| Crystal | System | Theory | Remark | Result |
|---|---|---|---|---|
| dried amorphous SiO2 surface with strained, exposed Si and a free OH density of 1.4 nm⁻² | C atom (bonded to H, 2 C and Hf; one of 10 alike) of intact adsorbed HfCp2Cl2, at a coverage of 0.69/nm² | r2SCAN ΔSCF on r2SCAN+rVV10 geometries | not checked against measurements; one small patch, and a learned potential made the glass; the surface is metastable, as it has a lower form | core-level C 1s binding-energy shift (relative to C bonded to H, 2 C and Hf in gaseous HfCp2Cl2) 0.57 eV; initial-state part of the C 1s shift (relative to C bonded to H, 2 C and Hf in gaseous HfCp2Cl2) 1.21 eV; final-state (screening) part of the C 1s shift (relative to C bonded to H, 2 C and Hf in gaseous HfCp2Cl2) -0.64 eV |
| hydroxylated α-Al2O3(0001), with 15.3 bridging OH per nm² | C atom (in CH2Al; bonded to 2 H and Al) of the adsorbed product of the step O-AlMe2* → O-Al(CH2)* + CH4 (earlier: AlMe3 monomer binds at O-H and loses Me as CH4), coverage 0.73 per nm² | PBEsol ΔSCF on r2SCAN+rVV10 geometries | not checked against measurements; the product may have lower forms | core-level C 1s binding-energy shift (relative to C bonded to 3 H and Al in gaseous AlMe3) -4.64 eV |
| aminated monoclinic HfO2(001), with 3.8 bridging NH2 and 3.8 bridging OH per nm² | C atom (in C5H7O2; bonded to 3 H and C; one of 2 alike) of reacted acetylacetone (enol) (split into C5H7O2 (on Hf) and H (on N)), coverage 0.95 per nm² | PBEsol ΔSCF on r2SCAN+rVV10 geometries | not checked against measurements; the surface is metastable, as it has a lower form; other products may be lower | core-level C 1s binding-energy shift (relative to C bonded to 3 H and C in gaseous Hacac, a mean over 2 such atoms) -1.11 eV |
| bare Al(111) | C atom (bonded to 2 H, N and C; one of 4 alike) of intact adsorbed Hf(NEtMe)4, coverage 0.69 per nm² | RPBE ΔSCF on r2SCAN+rVV10 geometries | not checked against measurements | core-level C 1s binding-energy shift (relative to C bonded to 2 H, N and C in gaseous Hf(NEtMe)4, after adding the adsorbate-free surface's work function) -0.76 eV |